Computed values

At the rVV10 level, ordered SnW$_{0.5}$Mo$_{0.5}$Te$_4$ (P3m1) shows a density of states within about 0.4 eV of the Fermi energy of 0.437 states/eV per atom.
At the HSE level, PtZn$_2$Al (P4/mmm) shows a density of states within about 0.4 eV of the Fermi energy of 0.223 states/eV per atom.
At the OFR2 level, Ta4NiIr7 (C2/m) shows a density of states within about 0.4 eV of the Fermi energy of 0.576 states/eV per atom.
According to WC, V$_2$MnRu$_3$ (P4/mmm) (remark: not the ground state) has a density of states within about 0.4 eV of the Fermi energy of 0.957 states/eV per atom, a spin polarization P close to the Fermi level of 23.10 % and a max. atomic spin moment m$_s$ of 3.366 Bohr magnetons.
At the PBEsol+D3(BJ) level, Ga$_3$N$_2$As (P3m1) shows a density of states within about 0.4 eV of the Fermi energy of 0.103 states/eV per atom.
According to vdW-DF3-opt1, WReTeSe$_3$ (Pmn2$_1$) has a density of states within about 0.4 eV of the Fermi energy of 0.389 states/eV per atom.
At the r²SCAN level, Y$_6$In$_3$PN$_2$ (C2/m) shows a density of states within about 0.4 eV of the Fermi energy of 0.420 states/eV per atom.
At the LDA level, Ta$_2$WN$_3$ (P-62c) (lattice parameters set to Ta$_2$NbN$_3$ values) shows a density of states within about 0.4 eV of the Fermi energy of 0.383 states/eV per atom.
At the GGA-PBEsol level, Pd$_3$Pt$_5$Ag (Imm2) shows a density of states within about 0.4 eV of the Fermi energy of 1.453 states/eV per atom, an isotropic shear modulus μ (Hill approximation) of 72.41 GPa, a Young's modulus (Voigt–Reuss–Hill average) of 197.3 GPa, a highest Γ-point phonon frequency of the simulation cell of 202.1 cm-1, an enthalpy of mixing ΔH$_{mix}$ from the I4/mmm end members Pt$_8$Ag and Pd$_8$Ag of -19.51 meV atom⁻¹ and a ν$_H$ of 0.362.
At the r²SCAN+D3(BJ) level, YCl (C2/m) shows a density of states within about 0.4 eV of the Fermi energy of 1.110 states/eV per atom.
According to HSE, TaVCu6Zn4 (I4/mmm) has a density of states within about 0.4 eV of the Fermi energy of 0.349 states/eV per atom and a highest Γ-point phonon frequency of the simulation cell of 261.5 cm-1.
According to GGA-PBEsol, ordered Sr$_{0.5}$Ca$_{0.5}$Sb$_2$ (P-1) (under biaxial strain of +1% in the (001) plane) (remark: doubtful) has a density of states within about 0.4 eV of the Fermi energy of 0.306 states/eV per atom.
According to r²SCAN+SOC, Sr$_4$Pt (P2/m) has a density of states within about 0.4 eV of the Fermi energy of 0.761 states/eV per atom.
At the r²SCAN level, Hf$_2$Sb (Fmmm) shows a density of states within about 0.4 eV of the Fermi energy of 0.589 states/eV per atom and a highest Γ-point phonon frequency of the simulation cell of 209.0 cm-1.
At the HSE level, BaIr2As2 (I4/mmm) shows a density of states within about 0.4 eV of the Fermi energy of 0.384 states/eV per atom.
At the WC level, rocksalt InAs shows a density of states within about 0.4 eV of the Fermi energy of 0.518 states/eV per atom.